{"formula": "PdCo8", "sg": "I4/mmm", "case": "+3% biaxial strain in the (001) plane, other dimensions held", "xc": "r²SCAN+rVV10", "electronic DOS in a window of about ±0.2 eV centered on the Fermi energy [states/eV per atom]": 0.723, "spin polarisation in the vicinity of the Fermi level [%]": -61.61, "largest local magnetic moment (spin contribution) [Bohr magnetons]": 2.022, "strain energy per atom [meV per atom]": 24.80, "mean in-plane normal stress in the tension-positive convention [GPa]": 11.03}
{"formula": "Sr₄Au₆GaSi", "sg": "Fmm2", "xc": "DFT (PBEsol)", "electronic DOS in a window of about ±0.4 eV centered on the Fermi energy [states/eV per atom]": 0.470, "maximum phonon frequency at Γ (simulation cell) [cm-1]": 314.0}
{"formula": "Hf₆Sc₂In", "sg": "Immm", "xc": "r²SCAN+SOC", "electronic DOS in a window of about ±0.4 eV centered on the Fermi energy [states/eV per atom]": 1.067}
{"formula": "Li2CdIn", "sg": "F-43m", "case": "on the lattice of Li2IrIn", "xc": "r2SCAN meta-GGA", "average nearest-neighbor distance [Å]": 2.712, "⟨dNN⟩ (Cd site, 8-fold coordination) [Å]": 2.712}
{"formula": "Ba₃SiO", "sg": "Imma", "xc": "MACE-MPA-0+D3(BJ) (machine-learned potential)", "formation enthalpy [eV per atom]": -1.30}
{"formula": "In₄GaAsP₄", "sg": "Imm2", "xc": "r2SCAN meta-GGA", "cell volume per atom [Å^3/atom]": 25.1}
{"formula": "germanium(IV) sulfide", "sg": "P2₁/c", "xc": "r²SCAN+D3(BJ)", "crystallographic density Dx [g/cm³]": 3.121, "average nearest-neighbor distance [Å]": 2.221, "cell length a [Å]": 6.124, "b [Å]": 8.130, "lattice parameter c [Å]": 5.978, "β (conventional cell) [deg]": 102.0, "experiment": "GeS2 (phase not stated): density = 3.01 g/cm³"}
{"formula": "B₃NP₂", "sg": "Imm2", "xc": "DD-RSH-CAM", "calculated minimum vertical band gap [eV]": 2.016}